Simulation summary

Task: estimate the DFT-LDA result for tetragonal ordered SrHf₀.₅Ti₀.₅O₃ (I4/m).
Answer: lattice constant a 5.547 Å, lattice constant c 7.986 Å, density 6.725 g/cm³, mean distance to the nearest neighbour 2.078 Å and mean distance from Sr to its 12 nearest neighbours 2.798 Å